With LDA on r²SCAN+rVV10 geometries, we obtain for a T-phase (P42/nmc) ZrO2 (001) film with 6 layers of metal ions and vacuum on both sides (indices for (a, b, c) = (3.6, 3.6, 5.2) Å, 1 HCl(ads) per 26 Å² on each side) (remark: not checked against measurements; the film left that phase as it relaxed, and what it became depends on the search; the bare film is only metastable) an average adsorption energy E_ads per HCl molecule, referenced to the clean slab (negative if favourable) of -2.300 eV. With HSE06 on r²SCAN+rVV10 geometries, we obtain for an unsupported 6-cation-layer HfO2 (100) slab cleaved from the antipolar Pbca phase (indexed to lattice parameters 10.0, 5.2 and 5.0 Å, peroxo groups on both faces, from 1 added O per 26 Å² cell on each) (remark: not checked against measurements; the bare film is only metastable) a ΔE_rxn for bare film + O2 → surface peroxide, per O added (negative if exothermic) of 0.242 eV and an ionisation energy change ΔIE from the bare film (bulk band-edge reference, two-face average) of -0.02 eV.